zinc-blende gallium(III) antimonide in F-43m, cubic, substitutional vanadium impurity at the gallium site, charge-state-specific ground-state geometry by DD-r²SCAN (remark: not checked against measurements) → isotropic principal value of the elastic dipole (positive if it expands the crystal) (charge 0) 1.1 eV
diamond-cubic germanium in Fd-3m, cubic, phosphorus–indium complex (P_{Ge}–In_{Ge}), charge-state-specific ground-state geometry by DFT-r2SCAN → isotropic principal value of the elastic dipole (positive if it expands the crystal) (charge 0) 2.9 eV